Computed values

| Compound | Case | Theory | Remark | ΔEB(O 1s) relative to the m-HfO2(010) average taken 3–5.5 Å from the metal electrode [eV] |
|---|---|---|---|---|
| monoclinic HfO2(010) between Mo(110) electrodes | O atom (bonded to 2 Mo at 2.15 to 2.27 Å and 2 Hf at 2.17 to 2.21 Å; 1.6 Å into the monoclinic HfO2(010) from the electrode's outer plane) in a stack | LAK ΔSCF on r²SCAN geometries | atoms' shifts narrowly missed their lab check; one small model of the interface; the shift's zero is unsure by a few tenths of an eV | -0.36 |